crystal	space group	method	energy of formation [eV/atom]	observed
orthorhombic tungsten vanadium carbide (WVC₂)	Pmm2	PET-MAD-S 1.6 (machine-learned potential)	-0.30	-
tetragonal zirconium tantalum carbide (ZrTaC₂)	P4/mmm	DFT (r2SCAN)	-0.91	-
tetragonal Cu-Al compound CuAl₃	I4/mmm	PET-OMAD-S (machine-learned potential)	-0.03	-
α-germanium telluride	R3m	DFT (PBEsol)	-0.12	formation enthalpy = -7.8 kcal/mol (298 K)